Crystal  Space group  Method  Remark  Mean electron effective mass [electron masses]
hafnium zirconate  Pc, no. 7  rSCAN  doubtful  1.98